DFT results

Within r2SCAN, the random-alloy phase of Ga₀.₆₂₅Cu₀.₃₇₅N (P6₃mc, No. 186) is found to have a mean nearest neighbour distances (Ga–N) of 1.94 Å and a mean nearest neighbour distances (Cu–N) of 1.94 Å.

Within r2SCAN+U, a random alloy of Gd0.75Ca0.25TiO3 (Pnma) is found to have a mean nearest neighbour distances (Gd–O) of 2.47 Å and a mean nearest neighbour distances (Ca–O) of 2.51 Å.

Within r2SCAN, the random-alloy phase of Cr₀.₂₅Zr₀.₇₅B₂ (P6/mmm, No. 191) is found to have a mean nearest neighbour distances (Cr–B) of 2.48 Å and a mean nearest neighbour distances (Zr–B) of 2.52 Å.

Within r2SCAN, the random-alloy phase of Ta₀.₂₅Nb₀.₇₅ON (P2₁/c, No. 14) is found to have a mean nearest neighbour distances (Ta–O) of 2.07 Å, a mean nearest neighbour distances (Ta–N) of 2.11 Å, a mean nearest neighbour distances (Nb–O) of 2.08 Å and a mean nearest neighbour distances (Nb–N) of 2.11 Å.